DFT results

free-standing (101)-oriented anatase TiO₂ film (I41/amd, 6 cation layers thick), 2×1 cell with bare faces: 1 Ce substituted for Ti, 39 Å² cell, dopant layer = 2nd cation layer from the surface
functional: r2SCAN+rVV10
remark: not checked against measurements
mean Ce ECoN: 5.9
avg. bond length (Ce): 2.166 Å
average Bader effective charge of Ce: 2.38 e
avg. bond-vector change (far from dopants): 0.02 Å